Calculated properties

[RPBE] BaFe12O19 in P63/mmc: formation enthalpy = -1.27 eV atom⁻¹
[MS2] zinc-blende GaAs in F-43m: K0 = 70 GPa; vs expt.: bulk modulus = 75 GPa (cubic)